At the r2SCAN, of the electrons alone, at long wavelengths level, La2O2(C4O4) (space group #12) shows a double refraction of 0.296 and a refraction index of 1.944. At the r2SCAN, of the electrons alone, at long wavelengths level, BeAlF5 (space group #9) shows a double refraction of 0.009 and a refraction index of 1.376. At the HSE06, of the electrons alone, at long wavelengths level, half-Heusler LiZnP shows a double refraction of 0.000 and a refraction index of 2.890. According to r2SCAN, of the electrons alone, at long wavelengths, SbSeI (space group P3m1) has a double refraction of 0.978 and a refraction index of 3.356. At the r2SCAN, of the electrons alone, at long wavelengths level, CsKTeS2 (space group #36) shows a double refraction of 0.590 and a refraction index of 2.248. At the r2SCAN, of the electrons alone level, Na2CN2 (space group #12) shows a double refraction of 0.318 and a refraction index of 1.630. According to r2SCAN, of the electrons alone, at long wavelengths, CsZnSb (space group #194) has a double refraction of 1.252 and a refraction index of 3.050. At the r2SCAN, of the electrons alone, at long wavelengths level, KSrBi (space group #129) shows a double refraction of 0.203 and a refraction index of 2.469. At the r2SCAN, of the electrons alone, at long wavelengths level, ThNBr (space group #129) shows a double refraction of 0.172 and a refraction index of 2.408. According to r2SCAN, of the electrons alone, at long wavelengths, CuC2N3 (space group Cmcm) has a double refraction of 0.918 and a refraction index of 2.097. At the r2SCAN, of the electrons alone level, CaSbS2I (space group #12) shows a double refraction of 0.471 and a refraction index of 2.547. According to r2SCAN, of the electrons alone, at long wavelengths, PdGeS3 (space group C2/m) has a double refraction of 0.710 and a refraction index of 2.678. According to r2SCAN, of the electrons alone, LiBr3·2H2O (space group #1) has a double refraction of 0.604 and a refraction index of 1.771. At the r2SCAN, of the electrons alone, at long wavelengths level, Na6CdTe4 (space group P63mc) shows a double refraction of 0.050 and a refraction index of 2.147. According to r2SCAN, of the electrons alone, at long wavelengths, LiEr3SiS7 (space group #173) has a double refraction of 0.021 and a refraction index of 2.550. At the r2SCAN, of the electrons alone level, NiGe2Se4 (space group #10) shows a double refraction of 0.707 and a refraction index of 3.041. According to HSE06, of the electrons alone, at long wavelengths, NaBeH3 (space group Immm) has a double refraction of 0.081 and a refraction index of 1.606. According to HSE06, of the electrons alone, at long wavelengths, LiSrP (space group #187) has a double refraction of 0.238 and a refraction index of 2.620. At the r2SCAN, of the electrons alone, at long wavelengths level, Li4UO5 (space group #87) shows a double refraction of 0.061 and a refraction index of 2.000. According to r2SCAN, of the electrons alone, at long wavelengths, TlLuS2 (space group R-3m) has a double refraction of 0.134. When Na3PO4 (P-421c) is measured, the refractive index is 1.493 (at 589 nm, least principal value). According to r2SCAN, of the electrons alone, at long wavelengths, Na3PO4 (space group #62) has a double refraction of 0.004 and a refraction index of 1.470. According to r2SCAN, of the electrons alone, at long wavelengths, stannite Cu2HgGeS4 has a double refraction of 0.060 and a refraction index of 3.212. At the r2SCAN, of the electrons alone level, MgCN2 (space group #166) shows a double refraction of 0.508 and a refraction index of 1.794. At the r2SCAN, of the electrons alone, at long wavelengths level, MgTaC2O5 (space group #12) shows a double refraction of 0.195 and a refraction index of 1.870.